First-principles data

According to PBEsol ΔSCF on r2SCAN geometries, the Li–W complex (Li(Zn)–W(In)) in monoclinic IGZO in P2/m, monoclinic (Ga and Zn ordered in rows, charge +2, on the In site with 6 O at 2.15 to 2.21 Å, atom: W with 6 O at 1.84 to 2.06 Å, part of the defect) (remark: such values missed their lab check, which had only other elements; less sure, as charge may have moved towards the hole) has a core-level W 4f binding-energy shift (relative to W on Ga's site at charge +3) of -0.70 eV.

According to r2SCAN ΔSCF on r2SCAN+rVV10 geometries, a Cl atom (bonded to Al) of intact adsorbed AlMe2Cl on α-cristobalite SiO₂(101) surface with 2.4 OSi(CH3)3 and 2.4 OH groups per nm² (adsorbed at an areal density of 0.61/nm²) (remark: its lab check passed, but had no case like this; one of several forms of this termination) has a core-level Cl 2p3/2 binding energy (from the vacuum level of the adsorbate-free surface, calibrated to one measured line) of 203.25 eV.

At the optB88-vdW//rev-vdW-DF2 level, PH* on Ru(0001) (remark: the same calculation in rev-vdW-DF2 missed its lab check) shows a formation energy (against PH3(g) and H2(g)) of -2.16 eV.

At the HSE06-D3(BJ)//r2SCAN+rVV10 level, an inhibitor layer of methanesulfonic acid (bound by MeSO3H + OH* → CH3SO3* + H2O) on amorphous HfO2 with 6.7 OH per nm² (1.19 nm² cell) (remark: r2SCAN+rVV10 missed its lab check on layers' densities and losses; one patch of a glass that a learned potential made) shows a reaction energy per added molecule (from 0 to 0.8 per nm²) of -1.43 eV, a reaction energy per added molecule (from 0.8 to 1.7 per nm²) of -1.25 eV, a reaction energy per added molecule (from 1.7 to 2.5 per nm²) of -1.29 eV, a reaction energy per added molecule (from 2.5 to 3.3 per nm²) of -1.09 eV, a reaction energy per added molecule (from 3.3 to 4.2 per nm²) of -0.38 eV and a reaction energy per added molecule (from 4.2 to 5 per nm²) of -0.14 eV.